Simulation summary

[VOF(OH)2(H2O)]- (solvent: water), distorted trigonal bipyramidal, doublet by ωB97M-V/SMD//B3LYP-D4 with no outer waters => Wiberg bond order from V to F 0.50, Wiberg bond order from V to oxo 1.80, Wiberg bond order from V to hydroxide 0.62, Wiberg bond order from V to water 0.26
amorphous HfO2 with 6.7 OH per nm², surface O atom (bonded to H and 2 Hf, and to Ta of the adsorbate; 2.4 Å below the adsorbate-free surface's top heavy atom) beside intact adsorbed TaF5, coverage 0.84 per nm² by HSE06 ΔSCF on r2SCAN+rVV10 geometries (remark: its lab check passed, but had no case like this; one small patch, and a learned potential made the glass) => core-level O 1s binding energy (from the vacuum level of the adsorbate-free surface, calibrated to one measured line) 537.01 eV, core-level O 1s binding-energy shift (relative to the substrate's own line) 2.66 eV